Calculated properties

formula & symmetry & theory & shortest distance from Cu to its first shell of neighbours [Å] & longest distance from Cu to its first shell of neighbours [Å] \\
\hline
CuCrHfSe$_{4}$ & P2/m & PBEsol & 2.476 & 2.640 \\